Simulation summary

FeOsO4 (space group C2/m) / DFT (r2SCAN) / ρ_calc: 8.17 g/cc / cohesive energy Ec: 5.37 eV/atom
Ac2O2S (space group P-3m1) / DFT (r2SCAN) / ρ_calc: 7.77 g/cc / energy above the convex hull of competing phases: -117 meV per atom / cohesive energy Ec: 6.54 eV/atom
CsPrF4 (space group R-3m) / r²SCAN+rVV10 / ρ_calc: 4.87 g/cc / energy above the convex hull of competing phases: 61 meV per atom
BeGa2Se4 (space group I-4) / r²SCAN+rVV10 / ρ_calc: 5.00 g/cc / energy above the convex hull of competing phases: -10 meV per atom / cohesive energy Ec: 3.74 eV/atom
wolframite-type magnesium tungsten oxide / DFT (r2SCAN) / ρ_calc: 6.89 g/cc / energy above the convex hull of competing phases: -99 meV per atom / cohesive energy Ec: 6.16 eV/atom [experiment: density = 6.89 g/cm³]
Hf15Te16 (space group I4mm) / r²SCAN+rVV10 / ρ_calc: 9.85 g/cc / energy above the convex hull of competing phases: 16 meV per atom / cohesive energy Ec: 5.34 eV/atom / DOS at EF: 0.35 per eV per atom
YBe2B13 (space group C2/m) / r²SCAN+rVV10 / ρ_calc: 3.23 g/cc / energy above the convex hull of competing phases: 141 meV per atom / cohesive energy Ec: 6.01 eV/atom / DOS at EF: 0.06 per eV per atom
Ta5FeRu6 (space group Immm) / DFT (r2SCAN) / ρ_calc: 14.11 g/cc / energy above the convex hull of competing phases: 37 meV per atom / cohesive energy Ec: 7.21 eV/atom / DOS at EF: 0.44 per eV per atom
Be3Al2Ge3As8 (space group I-43m) / DFT (PBEsol) / ρ_calc: 4.55 g/cc / energy above the convex hull of competing phases: 53 meV per atom
ferroelastic tripotassium sodium diselenate / DFT (r2SCAN) / ρ_calc: 3.19 g/cc / energy above the convex hull of competing phases: -7 meV per atom / cohesive energy Ec: 3.79 eV/atom
GdCu8Cd3GaGe3Te4Se12 (space group Cm) / r²SCAN+rVV10 / ρ_calc: 5.92 g/cc / energy above the convex hull of competing phases: 61 meV per atom / cohesive energy Ec: 3.53 eV/atom
Zr6Nb2C7 (space group P4_332) / DFT (r2SCAN) / ρ_calc: 6.75 g/cc / energy above the convex hull of competing phases: 7 meV per atom / cohesive energy Ec: 7.60 eV/atom / DOS at EF: 0.27 per eV per atom
Cu2V4O11 (space group C2/m) / r²SCAN+U / ρ_calc: 4.24 g/cc / energy above the convex hull of competing phases: 25 meV per atom
Fe3Pt5Al (space group C2) / DFT (r2SCAN) / ρ_calc: 15.13 g/cc / energy above the convex hull of competing phases: 108 meV per atom / cohesive energy Ec: 5.53 eV/atom / DOS at EF: 0.44 per eV per atom
S12A7 (space group I-4) / DFT (r2SCAN) / ρ_calc: 3.48 g/cc / energy above the convex hull of competing phases: 18 meV per atom / cohesive energy Ec: 6.07 eV/atom
KCuZnTiSe3S (space group Ama2) / DFT (r2SCAN) / ρ_calc: 3.88 g/cc / energy above the convex hull of competing phases: 40 meV per atom / cohesive energy Ec: 3.76 eV/atom